compound & case & theory & remark & log10 of the site-normalized net reaction rate in s⁻¹ at 150 °C, with competing channels neglected & log10 of the site-normalized net reaction rate in s⁻¹ at 250 °C, with competing channels neglected & log10 of the site-normalized net reaction rate in s⁻¹ at 350 °C, with competing channels neglected \\
\hline
OH-terminated amorphous SiO$_2$ (4.1 OH nm⁻²) & reaction O-H* + Hf(NMe2)4 → O-Hf(NMe2)3* + HNMe2 (Hf(NMe2)4 = tetrakis(dimethylamido)hafnium) at a full inhibitor layer of bis(dimethylamino)dimethylsilane (bound by SiMe2(NMe2)2 + H* → SiC4H12N* + C2H7N; 2.1 per nm²), less one molecule per cell,, 1.45 nm² slab cell, gas phase at 10 Pa & transition-state theory on r2SCAN+rVV10 & not checked against measurements; from a constrained structure, not a true saddle; one patch of a glass that a learned potential made; the reference layer relaxed to a lower form; the slab has a lower form; with estimated vibrations & 1.2 & -0.1 & -0.9 \\